Simulation summary

| compound | space group | functional | states at the Fermi level [per eV per atom] |
|---|---|---|---|
| tetragonal WAl | P4/nmm, #129 | DFT-r2SCAN | 0.40 |
| orthorhombic Ho2Te5 | Cmcm, #63 | r²SCAN+rVV10 | 0.16 |
| cubic YFe4Sb12 | Im-3, #204 | DFT-r2SCAN | 0.22 |
| tetragonal ScNbSi | I4/mmm, #139 | DFT-r2SCAN | 0.76 |
| orthorhombic MgCo5Zn7 | Imm2, #44 | DFT-r2SCAN | 0.30 |
| orthorhombic V5Co | Cmmm, #65 | DFT-r2SCAN | 0.94 |
| rhombohedral Ba6Pd2PtAg | R3, #146 | DFT-r2SCAN | 0.64 |
| triclinic RbH2TeCl8 | P-1, #2 | r²SCAN+rVV10 | 0.31 |
| orthorhombic YZnTe2 | Amm2, #38 | r²SCAN+rVV10 | 0.20 |
| orthorhombic ZrMnSi2 | Immm, #71 | DFT-r2SCAN | 0.36 |
| rhombohedral Sr7CaCoFe7O24 | R3m, #160 | r²SCAN+U | 0.11 |
| tetragonal Fe3Pd4Cu | I4/mmm, #139 | DFT-r2SCAN | 0.59 |
| monoclinic HfTi4Bi | C2/m, #12 | DFT-r2SCAN | 0.64 |
| tetragonal Ca2Bi4Sb | I4/mmm, #139 | r²SCAN+rVV10 | 0.48 |
| tetragonal Ti2FeRh9 | P4/mmm, #123 | DFT-r2SCAN | 0.74 |
| orthorhombic Mg3Cu4Ga4 | Immm, #71 | DFT-r2SCAN | 0.28 |
| triclinic Ta2NiGe | P-1, #2 | DFT-r2SCAN | 0.67 |
| tetragonal LaAuAsF | P4/nmm, #129 | DFT-r2SCAN | 0.007 |
| monoclinic Ba2Ga2Sn3 | C2/m, #12 | DFT-r2SCAN | 0.34 |
| orthorhombic Bi2InS4 | Pbam, #55 | DFT-r2SCAN | 0.42 |
| GdMnGe | Pnma | DFT-r2SCAN | 0.44 |
| tetragonal CuAuSn | I4/mmm, #139 | DFT-r2SCAN | 0.29 |
| tetragonal Sr2Au4Ga3Bi | P-4m2, #115 | DFT-r2SCAN | 0.44 |
| Yb4Ru7Sb6 | Im-3m | DFT-r2SCAN | 0.88 |